Simulation summary

We ran r2SCAN molecular dynamics on the recoil ejection of AlF from the surface of initially bare Al(110), then modified (added F: 6.7 per nm²) (kick along the outward normal to the group AlF as a whole with ligands that it shared with its neighbours, which has 7 Al-Al and 1 F-Al bonds to the surface and whose Al lies 3.85 Å below the highest atom, 0.90 nm² cell at 0 K, one trajectory after a recoil of 4.446 eV) and found that its potential energy gained by the system at time 226.79 fs is 3.75 eV, its potential energy gained by the system at time 295.44 fs is 3.60 eV, its potential energy gained by the system at time 383.71 fs is 3.70 eV, its potential energy gained by the system at time 485.05 fs is 3.68 eV and its potential energy gained by the system at time 576.58 fs is 3.67 eV. We ran r2SCAN molecular dynamics on one impact of a neutral 25 eV Xe atom on fluorinated m-HfO₂(1̄11) slab with F coverage of 18.3 nm⁻² (incident along the normal, aimed at a point 0.1 Å from the highest Hf atom, on a line that passes 0.54 Å from F 1.8 Å above the top and 0.10 Å from Hf at the top, slab at 0 K, depths below the host's highest atom, negative above it) (remark: the total energy wasn't well conserved; one trajectory, not a mean) and found that its potential energy gained by the system at time 1.3 fs is -0.01 eV, its potential energy gained by the system at time 11.6 fs is 0.07 eV, its potential energy gained by the system at time 22.3 fs is 0.94 eV, its potential energy gained by the system at time 33.2 fs is 4.24 eV, its potential energy gained by the system at time 47.1 fs is 4.01 eV and its potential energy gained by the system at time 63.7 fs is 7.76 eV. We ran r2SCAN molecular dynamics on one impact of a neutral 50 eV Ar atom on initially clean buckled-dimer Si(100)-p(2×2) with 13.5 F atoms added per nm² (incident along the normal, on a line that passes 1.99 Å from F 0.9 Å above the top and 1.23 Å from F 0.2 Å below the top, slab at 0 K, depths below the host's highest atom, negative above it) (remark: one trajectory, not a mean) and found that its potential energy gained by the system at time 22.5 fs is 8.64 eV, its potential energy gained by the system at time 27.5 fs is 6.39 eV, its potential energy gained by the system at time 83.5 fs is 27.32 eV, its potential energy gained by the system at time 226.3 fs is 23.34 eV, its potential energy gained by the system at time 445.3 fs is 20.04 eV and its potential energy gained by the system at time 697.3 fs is 14.10 eV.